Computed values

LaIrSb (Pnma, orthorhombic) by r²SCAN -> ρ × λ (worst axis) 42.8 ×10⁻¹⁶ Ω m²
Rb₂NaScSb₂ (Ibam, No. 72) by r2SCAN+rVV10 -> energy above hull (E<sub>hull</sub>) 0.0 meV per atom, atomisation energy per atom 2.92 eV per atom, D<sub>calc</sub> 3.68 g/cm³, formation energy per atom including spin-orbit coupling -0.822 eV per atom
Sr<sub>3</sub>Rh<sub>3</sub>Zn (Cmcm, orthorhombic) by r²SCAN -> position of the reflectivity dip 410 nm, minimum reflectance of the dip 45 %
V<sub>3</sub>O<sub>4</sub>F<sub>2</sub> (P2<sub>1</sub>, monoclinic) by r2SCAN+U -> ⟨q<sub>Bader</sub>⟩(V) 2.07 e, ⟨q<sub>Bader</sub>⟩(O) -1.16 e, ⟨q<sub>Bader</sub>⟩(F) -0.78 e